Calculated properties

We ran r²SCAN on PbSc2(SeO3)4 in P1 and found that its cell volume per atom is 15.4 Å³ per atom.
We ran r²SCAN on orthorhombic CuSbOSe in No. 39 and found that its average electron effective mass is 0.39 m0.
When tetragonal intermetallic Y<sub>2</sub>Mg<sub>2</sub>Ru in No. 139 is calculated with r²SCAN, the formation energy from the elements is -0.25 eV per atom.
When rhombohedral barium platinum gallium boride (Ba<sub>2</sub>Pt<sub>6</sub>GaB) in No. 166 is calculated with r²SCAN, the average partial charge on barium by Bader partitioning is 1.32 e, the average partial charge on platinum by Bader partitioning is -0.57 e, the average partial charge on gallium by Bader partitioning is 0.56 e and the average partial charge on boron by Bader partitioning is 0.24 e.
We ran r²SCAN+U on triclinic sodium cerium neptunium chloride (Na<sub>2</sub>CeNpCl<sub>8</sub>) in No. 2 and found that its formation energy from the elements is -2.37 eV per atom.
We ran r²SCAN+rVV10 on RbBiAuCl6 in C2 and found that its NN Au–Cl separation is 2.43 Å, its NN Bi–Cl separation is 2.59 Å and its NN Rb–Cl separation is 3.21 Å.
When monoclinic KAuPSe<sub>2</sub>S in No. 12 is calculated with r²SCAN+rVV10 shifted to the HSE06 gap, the long-wavelength refractive index is 2.45, the electronic dielectric constant is 6.00, the n at 589 nm is 2.72, the birefringence in the long-wavelength limit is 0.150, the Δn(589 nm) is 0.465 and the energy at which direct absorption first reaches 1 per micrometre is 2.08 eV.
When tetragonal intermetallic Ba<sub>2</sub>AgGa<sub>4</sub>Al<sub>3</sub> in No. 115 is calculated with r²SCAN, the calculated E<sub>gap</sub> is 0.00 eV.